Computed values

RPBE gives Si dangling bond back-bonded to two Si and one O near the HfO$_{2}$/Si(001) interface (0.4 Å into the Si from interface 1, the upper (001) face of Si against HfO2, total charge 0, reaction: Si• + HF → Si-F + H) (remark: one path at one site in one model; the released atom ends up bonded, not free; an end point may not be fully relaxed; not checked against measurements) a final-state energy relative to the isolated neutral dangling bond and gas-phase HF of -0.54 eV and a reaction energy from isolated reactants to isolated products of 0.18 eV.